Computed values

1. CFI-framework SiO$_2$ at 370 K and 1 bar, SF$_6$/N$_2$ mixture, 10% SF$_6$: PBE-D4 selectivity factor 537